DFT results

| compound | symmetry | case | observed | functional | remark | result |
|---|---|---|---|---|---|---|
| HfTa6Mo2(100) surface | C2/m | d_slab = 9.8 Å | - | r2SCAN+SOC | - | calculated energy band gap 0.00 eV |
| Sc5Ru4Pt(101) surface | P4/mmm | d_slab = 12.5 Å | - | HSE06 | - | density of states within about 0.2 eV of the Fermi energy 0.444 states/eV per atom |
| Pt2CuAl | P4/mmm | - | - | AM05 | - | density of states within about 0.4 eV of the Fermi energy 0.217 states/eV per atom |
| La8Ge5Bi | I-4 | neutral Ge vacancy (VGe) (site 1 of 2), supercell of 28 atoms | - | HSE06 | - | density of states within about 0.4 eV of the Fermi energy 0.670 states/eV per atom |
| TiTaMoRh(110) surface | F-43m | d_slab = 8.8 Å | - | GGA-PBEsol | - | density of states within about 0.2 eV of the Fermi energy 0.682 states/eV per atom |
| Nb2CuZn3(10-10) surface | P63/mmc | d_slab = 4.3 Å | - | r²SCAN | - | average nearest-neighbor distance ⟨d_NN⟩ 2.449 Å; film thickness t from the outermost nuclear positions 2.782 Å; minimum atomic pair distance r_min 2.416 Å |
| HgGa2Se2 | C2/m | - | - | GW (G0W0 from r2SCAN) | - | calculated minimum vertical band gap 2.275 eV |
| La2BiTe(110) surface | I41/amd | d_slab = 9.2 Å | - | r²SCAN | - | calculated energy band gap 0.00 eV |
| NaAsS2(100) surface | C2/c | d_slab = 13.2 Å | - | GGA-PBEsol | - | ionization potential 4.99 eV |
| Hf2MoPd(110) surface | Fm-3m | d_slab = 11.5 Å | - | LDA | - | calculated energy band gap 0.00 eV |
| epsilon-indium monoselenide | - | Sc-on-Se substitution (ScSe) (site 2 of 2), substituted fraction x = 1/16 | - | HSE06 | doubtful: the moment doesn't fit the electron count, so bands are partly filled on this k-mesh | calculated E_gap (HOMO-LUMO) 0.000 eV; total spin magnetic moment of the cell 1.5 Bohr magnetons; highest spin moment of any atom 0.652 Bohr magnetons |
| Sr3CaFe4O12 | P4/mmm | Ru substituting for Fe, 1 in 8 | - | r2SCAN+rVV10 | doubtful | total spin magnetic moment of the cell 31.27 Bohr magnetons |
| ScAu8Ag2(100) surface | C2/m | d_slab = 21.4 Å | - | MVS | - | work function Φ 4.13 eV |
| IGZO (InGaZnO4) | R3m | Lu-on-In substitution (LuIn), substituted fraction x = 1/4 | undoped InGaZnO4 (phase not stated): band gap 3.4 eV | GGA-PBEsol | - | calculated largest eigenvalue gap in the neighborhood of the Fermi level 1.448 eV; calculated E_gap (HOMO-LUMO) 1.448 eV |
| InTeI | C2/m | S-on-I substitution (SI), substituted fraction x = 1/12 | - | rVV10 | - | total spin magnetic moment of the cell 0.928 Bohr magnetons; highest spin moment of any atom 0.330 Bohr magnetons |
| YBiO4(010) surface | C2/c | d_slab = 16.6 Å | - | r2SCAN+D3(BJ) | - | conduction band minimum below the vacuum level 6.09 eV |